First-principles data

## Ga4As3Sb [I-42m], neutral Sb vacancy, 40-atom cell
optB88-vdW results
theoretical largest spacing between adjacent energy levels near the Fermi level: 0.531 eV
theoretical HOMO-LUMO energy gap ΔEHL: 0.000 eV
measured: GaAs0.75Sb0.25 (alloy, F-43m): band gap = 1.08 eV (film, 300 K, photoemission)

## trigonal CrTiHfN3 [P3m1, #156]
PBEsol+DMFT results
remark: not the ground state
max. long-lived d moment (PM state): 1.819 Bohr magnetons
maximum short-time (τ = 0) d-shell moment: 2.383 Bohr magnetons